{"formula": "HfSnS4", "sg": "P-4m2", "case": "at 3 GPa", "xc": "GGA-PBEsol", "change in volume [%]": -3.458}
{"formula": "rhombohedral FeLaO₃", "case": "at 2 GPa", "xc": "GGA-PBEsol", "change in volume [%]": -1.085}
{"formula": "BiGeSbSe₄", "sg": "I-4m2", "case": "at 4 GPa", "xc": "GGA-PBEsol", "change in volume [%]": -5.974}
{"formula": "TaSiC2", "sg": "P63mc", "case": "at 6 GPa", "xc": "GGA-PBE", "change in volume [%]": -2.822}
{"formula": "HfSn3O8", "sg": "I-42m", "case": "at 10 GPa", "xc": "r²SCAN", "change in volume [%]": -4.844}
{"formula": "AgInTe₂", "sg": "P-4m2", "case": "at 1.5 GPa", "xc": "GGA-PBE", "change in volume [%]": -3.562}
{"formula": "TaNbSe5", "sg": "I4mm", "case": "at 2 GPa", "xc": "GGA-PBEsol", "change in volume [%]": -4.567}
{"formula": "GeO", "sg": "P4/nmm", "case": "at 0.5 GPa", "xc": "r²SCAN+rVV10", "change in volume [%]": -1.054}
{"formula": "ordered InSe₀.₅S₀.₅", "sg": "P3m1", "case": "at 1.5 GPa", "xc": "PBE+D3(BJ)", "change in volume [%]": -4.491}
{"formula": "wurtzite CdS", "sg": "P6₃mc", "case": "at 1 GPa", "xc": "GGA-PBE", "change in volume [%]": -1.776}
{"formula": "BeSO4", "sg": "I-4", "case": "at 4 GPa", "xc": "GGA-PBE", "change in volume [%]": -10.32}
{"formula": "AlN₃ScY", "sg": "I4mm", "case": "at 12 GPa", "xc": "GGA-PBE", "change in volume [%]": -6.069}
{"formula": "MgZnSe2", "sg": "P63mc", "case": "at 2 GPa", "xc": "LDA", "change in volume [%]": -3.083}
{"formula": "Fe₂O₆SrZr", "sg": "P4/mmm", "case": "at 9 GPa", "xc": "LDA", "change in volume [%]": -3.680}
{"formula": "BrMoSb", "sg": "P-6m2", "case": "at 1 GPa", "xc": "PBE+D3(BJ)", "change in volume [%]": -1.939}
{"formula": "Bi₂PbTe₄", "sg": "I-4m2", "case": "at 6 GPa", "xc": "GGA-PBEsol", "change in volume [%]": -11.01}
{"formula": "rhombohedral Sb", "sg": "R-3m", "case": "at 4 GPa", "xc": "GGA-PBE", "change in volume [%]": -8.923}
{"formula": "B₆Ba₂MgO₁₂", "sg": "R-3", "case": "at 3 GPa", "xc": "GGA-PBE", "change in volume [%]": -4.670}
{"formula": "NbWO5", "sg": "I4mm", "case": "at 4 GPa", "xc": "GGA-PBE", "change in volume [%]": -2.925}
{"formula": "Cs2LiInI6", "sg": "P4/mmm", "case": "at 1 GPa", "xc": "GGA-PBEsol", "change in volume [%]": -5.659}
{"formula": "PbSnSTe", "sg": "R3m", "case": "at 2 GPa", "xc": "GGA-PBE", "change in volume [%]": -4.598}
{"formula": "S₃SnSr", "sg": "R3m", "case": "at 6 GPa", "xc": "rev-vdW-DF2", "change in volume [%]": -8.698}
{"formula": "CSi₃", "sg": "P-4m2", "case": "at 9 GPa", "xc": "GGA-PBE", "change in volume [%]": -6.217}
{"formula": "Sn2CO2", "sg": "I-4m2", "case": "at 3 GPa", "xc": "GGA-PBEsol", "change in volume [%]": -3.008}